First-principles data

Formula & Space group & Theory & Theoretical smallest direct gap [eV] \\
\hline
tetragonal ZrCaN2 & I-42d, #122 & r2SCANh & 3.692 \\
MgZnSSe & P63mc & LDA & 1.722 \\